monoclinic NiPt2Si4Zr in Pm, uniaxial strain ε = -1.2% along [001]
functional: PBEsol
maximum distance from Zr to its first-shell neighbors: 2.996 angstrom
mean ε_trans: 0.524 %